Calculated properties

| Formula | Symmetry | Method | Logarithmic volume derivative of the magnetic moment | Bulk modulus (K) [GPa] |
|---|---|---|---|---|
| Heusler Ni₂MnGe | #225 | r²SCAN | 0.50 | 173 |